Computed values

We ran r2SCAN ΔSCF on r2SCAN+rVV10 geometries on a surface Ru atom (bonded to 2 H and 9 Ru, and to N of the adsorbate; 0.1 Å above the adsorbate-free surface's top heavy atom; one of 2 alike) beside intact adsorbed Al(NMe2)3 on Ru(0001) with one fcc-bound H atom per top-layer Ru atom (surface coverage 0.99 nm⁻²) (remark: its lab check passed, but had no case like this; a bond of the surface opens) and found that its Ru 3d5/2 BE (vs. E_F, one-point calibration to experiment) is 279.89 eV, its Ru 3d5/2 chemical shift referenced to the substrate's own Ru 3d5/2 line is -0.10 eV, its initial-state contribution to the substrate-referenced ruthenium 3d5/2 binding-energy shift is -0.04 eV and its final-state component of the Ru 3d5/2 CLS (referenced to the substrate line) is -0.06 eV.
When a Ru atom (in a molecule with no bond to the surface; bonded to 10 C) of intact adsorbed Ru(EtCp)2 on bare MgO(100) (coverage 0.71 per nm²) is calculated with r2SCAN ΔSCF on r2SCAN+rVV10 geometries (remark: its lab check passed, but had no case like this; its calibration, in a metal, may not carry over; less sure for a transition metal in a compound), the Ru 3d5/2 binding energy (referenced to the vacuum level of the adsorbate-free surface, calibrated to one measured line) is 284.87 eV.
When a Ru atom (in a molecule with no bond to the surface; bonded to 10 C) of intact adsorbed (2,4-dimethylpentadienyl)(ethylcyclopentadienyl)ruthenium on amorphous Al2O3 with 7.2 OH per nm² (coverage 0.90 per nm²) is calculated with PBEsol ΔSCF on r2SCAN+rVV10 geometries (remark: its lab check passed, but had no case like this; one small patch, and a learned potential made the glass; the surface is metastable, as it has a lower form; its calibration, in a metal, may not carry over; less sure for a transition metal in a compound), the Ru 3d5/2 binding energy (referenced to the vacuum level of the adsorbate-free surface, calibrated to one measured line) is 285.27 eV.
We ran PBEsol ΔSCF on r2SCAN+rVV10 geometries on a Ru atom (bonded to 4 O) of intact adsorbed RuO4 on clean InP(110) slab (surface coverage 0.68 nm⁻²) (remark: its lab check passed, but had no case like this; partly dissociated, with a bond stretched by over 18%; its calibration, in a metal, may not carry over; at best metastable, as a reacted form is lower; less sure, as electrons probably drifted into a level that the hole pulls down; less sure for a transition metal in a compound) and found that its Ru 3d5/2 binding energy (referenced to the vacuum level of the adsorbate-free surface, calibrated to one measured line) is 286.46 eV.